{"compound": "Co2BaGe2", "space_group": "I4/mmm", "method": "MACE-MPA-0 (machine-learned potential)", "lowest optical phonon at the zone centre (negative if imaginary) [cm⁻¹]": 92.28}
{"compound": "TlCsTeSe4", "space_group": "Cm", "method": "MACE-MPA-0 (machine-learned potential)", "lowest optical phonon at the zone centre (negative if imaginary) [cm⁻¹]": 19.80}
{"compound": "NbTiSe4", "space_group": "P-3m1", "method": "r2SCAN+D3(BJ)", "lowest optical phonon at the zone centre (negative if imaginary) [cm⁻¹]": 29.24}
{"compound": "Ni4TaHfSi4", "space_group": "Cmmm", "method": "hybrid DFT (HSE06)", "lowest optical phonon at the zone centre (negative if imaginary) [cm⁻¹]": 103.0}
{"compound": "In3Bi2", "space_group": "P-3m1", "system": "on the lattice of In3Sb2", "method": "MACE-MPA-0 (machine-learned potential)", "lowest optical phonon at the zone centre (negative if imaginary) [cm⁻¹]": 32.94}
{"compound": "GaScY2N", "space_group": "P4/mmm", "method": "DFT-PBEsol", "lowest optical phonon at the zone centre (negative if imaginary) [cm⁻¹]": 106.6, "resistivity from phonons at 300 K (in the basal plane) [μΩ cm]": 30.63, "resistivity from phonons at 300 K (along c) [μΩ cm]": 30.45, "electron-phonon coupling constant λ": 0.251, "electrons' mean free path at 300 K [nm]": 7.448}
{"compound": "hexagonal close-packed Ni", "system": "sheared by +4.5% between the [1-100] and [11-20] axes", "method": "ADP (force field)", "lowest optical phonon at the zone centre (negative if imaginary) [cm⁻¹]": 132.7}
{"compound": "ordered Rb2S0.5Se0.5", "space_group": "P4/mmm", "system": "(001) biaxial strain, ε = +1%", "method": "hybrid DFT (HSE06)", "lowest optical phonon at the zone centre (negative if imaginary) [cm⁻¹]": 44.52}
{"compound": "Zn2Ag", "space_group": "P-3m1", "system": "cell parameters taken from PtZn2", "method": "hybrid DFT (HSE06)", "lowest optical phonon at the zone centre (negative if imaginary) [cm⁻¹]": 90.87}
{"compound": "Sn7STe6", "space_group": "R-3m", "method": "SevenNet-0 (machine-learned potential)", "lowest optical phonon at the zone centre (negative if imaginary) [cm⁻¹]": -63.15}
{"compound": "TiZnTeO6", "space_group": "P312", "method": "DFT (r2SCAN)", "lowest optical phonon at the zone centre (negative if imaginary) [cm⁻¹]": 69.28, "mean electronic relative permittivity": 4.710, "long-wavelength refractive index (mean over directions)": 2.170, "birefringence (extraordinary less ordinary index)": -0.325}
{"compound": "RhPt2Mo4Nb", "space_group": "P-4m2", "method": "MACE-MPA-0 (machine-learned potential)", "lowest optical phonon at the zone centre (negative if imaginary) [cm⁻¹]": 49.34}